{"formula": "monoclinic TlCuIF2", "sg": "P21/m", "xc": "r2SCAN shifted to the HSE06 gap", "refractive index at 589 nm (nearly perpendicular to the ab plane)": 2.40, "refractive index at 589 nm (along b)": 3.41, "refractive index at 589 nm (at 9° from a)": 3.53}
{"formula": "monoclinic C16H20S2Si2", "sg": "P21/c", "xc": "r2SCAN+rVV10 shifted to the HSE06 gap", "refractive index at 589 nm (at 42° from c)": 1.69, "refractive index at 589 nm (along b)": 1.92, "refractive index at 589 nm (at 23° from a)": 2.54}
{"formula": "monoclinic Sr2FeAs2O6", "sg": "C2/m", "xc": "r2SCAN+U shifted to the HSE06 gap", "refractive index at 589 nm (at 18° from c)": 1.98, "refractive index at 589 nm (along b)": 2.12, "refractive index at 589 nm (at 38° from a)": 2.12}
{"formula": "CsCeNiS3", "sg": "Cmcm", "xc": "r2SCAN+rVV10 shifted to the HSE06 gap", "refractive index at 589 nm (along a)": 3.30, "refractive index at 589 nm (along b)": 2.47, "refractive index at 589 nm (along c)": 3.14}
{"formula": "monoclinic Lu2Ta2O7Cl2", "sg": "C2/m", "xc": "r2SCAN shifted to the HSE06 gap", "refractive index at 589 nm (at 46° from c)": 2.10, "refractive index at 589 nm (at 21° from a)": 2.13, "refractive index at 589 nm (along b)": 2.13}
{"formula": "Tl2RhF6", "sg": "P-3m1", "xc": "r2SCAN shifted to the HSE06 gap", "refractive index at 589 nm (across c)": 2.05, "refractive index at 589 nm (along c)": 2.09}
{"formula": "triclinic sodium gallium tin fluoride NaGaSn2F8", "sg": "P-1", "xc": "r2SCAN shifted to the HSE06 gap", "refractive index at 589 nm (at 20° from a)": 1.64, "refractive index at 589 nm (at 24° from b)": 1.67, "refractive index at 589 nm (nearly perpendicular to the ab plane)": 1.85}
{"formula": "rhombohedral sodium rhenium chloride Na2ReCl6", "sg": "R-3", "xc": "r2SCAN+rVV10 shifted to the HSE06 gap", "refractive index at 589 nm (across c)": 1.91, "refractive index at 589 nm (along c)": 1.90}
{"formula": "Ca2Te3O8", "sg": "C2/c", "xc": "r2SCAN shifted to the HSE06 gap", "refractive index at 589 nm (at 41° from a)": 1.82, "refractive index at 589 nm (along b)": 1.84, "refractive index at 589 nm (at 35° from c)": 1.95}
{"formula": "Rb2Ni3S4", "sg": "Fmmm", "xc": "r2SCAN shifted to the HSE06 gap", "refractive index at 589 nm (along a)": 2.66, "refractive index at 589 nm (along b)": 2.65, "refractive index at 589 nm (along c)": 2.49}
{"formula": "monoclinic indium gallium aluminum telluride In2GaAlTe4", "sg": "C2", "xc": "r2SCAN+rVV10 shifted to the HSE06 gap", "refractive index at 589 nm (at 19° from c)": 3.65, "refractive index at 589 nm (at 57° from a)": 4.10, "refractive index at 589 nm (along b)": 3.92}
{"formula": "tetragonal YZnPO", "sg": "P4/nmm", "xc": "r2SCAN shifted to the HSE06 gap", "refractive index at 589 nm (across c)": 3.17, "refractive index at 589 nm (along c)": 2.91}
{"formula": "tetragonal dysprosium yttrium nitride DyYN2", "sg": "P4/mmm", "xc": "r2SCAN shifted to the HSE06 gap", "refractive index at 589 nm (across c)": 2.96, "refractive index at 589 nm (along c)": 2.95}
{"formula": "FrCmTe2", "sg": "P63/mmc", "xc": "r2SCAN+rVV10 shifted to the HSE06 gap", "refractive index at 589 nm (across c)": 3.04, "refractive index at 589 nm (along c)": 2.75}
{"formula": "Rb2SnIBr5", "sg": "I4mm", "xc": "r2SCAN+rVV10 shifted to the HSE06 gap", "refractive index at 589 nm (across c)": 2.00, "refractive index at 589 nm (along c)": 2.23}
{"formula": "orthorhombic lanthanum manganese nitride LaMnN3", "sg": "Cmcm", "xc": "r2SCAN shifted to the HSE06 gap", "refractive index at 589 nm (along a)": 2.00, "refractive index at 589 nm (along b)": 4.24, "refractive index at 589 nm (along c)": 3.87}
{"formula": "TlHSeO3", "sg": "P-1", "xc": "r2SCAN shifted to the HSE06 gap", "refractive index at 589 nm (at 13° from c)": 1.98, "refractive index at 589 nm (at 39° from a)": 2.00, "refractive index at 589 nm (at 31° from b)": 2.08}
{"formula": "monoclinic TlGeBr2Cl", "sg": "Cm", "xc": "r2SCAN+rVV10 shifted to the HSE06 gap", "refractive index at 589 nm (perpendicular to the ab plane)": 2.39, "refractive index at 589 nm (along a)": 2.76, "refractive index at 589 nm (along b)": 2.77}
{"formula": "Y2Be2GeO7", "sg": "P-421m", "xc": "r2SCAN shifted to the HSE06 gap", "refractive index at 589 nm (across c)": 1.86, "refractive index at 589 nm (along c)": 1.83}
{"formula": "In2GaNpBr6", "sg": "R3", "xc": "r2SCAN+rVV10 shifted to the HSE06 gap", "refractive index at 589 nm (across c)": 2.11, "refractive index at 589 nm (along c)": 2.07}
{"formula": "monoclinic calcium titanium fluoride CaTiF5", "sg": "P21/c", "xc": "r2SCAN+U shifted to the HSE06 gap", "refractive index at 589 nm (at 8° from c)": 1.47, "refractive index at 589 nm (nearly perpendicular to the bc plane)": 1.48, "refractive index at 589 nm (along b)": 1.48}
{"formula": "rhombohedral cesium strontium magnesium fluoride Cs4SrMg3F12", "sg": "R-3m", "xc": "r2SCAN shifted to the HSE06 gap", "refractive index at 589 nm (across c)": 1.49, "refractive index at 589 nm (along c)": 1.48}
{"formula": "Rb2AuI5", "sg": "I4mm", "xc": "r2SCAN+rVV10 shifted to the HSE06 gap", "refractive index at 589 nm (across c)": 0.63, "refractive index at 589 nm (along c)": 1.93}
{"formula": "monoclinic CsRb2Ge2Br7", "sg": "C2/m", "xc": "r2SCAN+rVV10 shifted to the HSE06 gap", "refractive index at 589 nm (perpendicular to the ab plane)": 2.27, "refractive index at 589 nm (along a)": 2.52, "refractive index at 589 nm (along b)": 2.54}